Ca₄O₆Pd (space group R-3c)
functional: r2SCAN
shear modulus G: 61 GPa
Young's modulus: 156 GPa

FeCo2Rh3 (space group Cmmm)
functional: r2SCAN
shear modulus G: 93 GPa
Young's modulus: 244 GPa

Fe2Rh3BeAl4 (space group P4/mmm)
functional: r2SCAN
shear modulus G: 93 GPa
Young's modulus: 238 GPa

SSe₂ (space group C2)
functional: r2SCAN+rVV10
shear modulus G: 10 GPa
Young's modulus: 26 GPa

LiTcO₄ (lithium pertechnetate) (space group Cmcm)
functional: r2SCAN
shear modulus G: 22 GPa
Young's modulus: 52 GPa

LaAl₂ (lanthanum dialuminide) (space group P4₂/mmc)
functional: r2SCAN
shear modulus G: 44 GPa
Young's modulus: 107 GPa

Fe₃LuScV (space group P6₃mc)
functional: r2SCAN
shear modulus G: 55 GPa
Young's modulus: 137 GPa

MnSiZr (space group Pnma)
functional: PBEsol
shear modulus G: 90 GPa
Young's modulus: 227 GPa

Heusler AlIr₂Mn
functional: r2SCAN
shear modulus G: 111 GPa
Young's modulus: 287 GPa

Se₂Te (space group C2)
functional: r2SCAN+D4
shear modulus G: 12 GPa
Young's modulus: 29 GPa

Na2In3Bi3 (space group P3m1)
functional: PBEsol
shear modulus G: 11 GPa
Young's modulus: 28 GPa

HNaO₄SiZn (space group P2₁2₁2₁)
functional: r2SCAN
shear modulus G: 33 GPa
Young's modulus: 87 GPa

Cr₄O₂₀Si₃Ti₅ (space group C2)
functional: r2SCAN+U
shear modulus G: 81 GPa
Young's modulus: 207 GPa

V2MnCo3Si2 (space group Pn-3m)
functional: r2SCAN
shear modulus G: 122 GPa
Young's modulus: 315 GPa

F₇Li₂Mn₂ (space group P-1)
functional: r2SCAN+U
shear modulus G: 16 GPa
Young's modulus: 41 GPa

N₃Nb₂V (space group P6₃/mmc)
functional: r2SCAN
shear modulus G: 213 GPa
Young's modulus: 521 GPa

orthorhombic lithium copper vanadate
functional: r2SCAN
shear modulus G: 52 GPa
Young's modulus: 134 GPa

Ti3VN4 (space group R-3m)
functional: r2SCAN
shear modulus G: 192 GPa
Young's modulus: 469 GPa

Ti13Mn5Cu6O4 (space group R-3m)
functional: r2SCAN
shear modulus G: 89 GPa
Young's modulus: 221 GPa

CoCu₉O₅ (space group P2/c)
functional: r2SCAN+rVV10
shear modulus G: 7 GPa
Young's modulus: 19 GPa

OsSbTe (space group Pbca)
functional: r2SCAN+rVV10
shear modulus G: 92 GPa
Young's modulus: 223 GPa

MgV3O9 (space group C2/c)
functional: r2SCAN
shear modulus G: 18 GPa
Young's modulus: 44 GPa

Fe4Al5 (space group P4/m)
functional: r2SCAN
shear modulus G: 76 GPa
Young's modulus: 185 GPa

Ni₁₁Sb (space group P-3m1)
functional: r2SCAN
shear modulus G: 87 GPa
Young's modulus: 227 GPa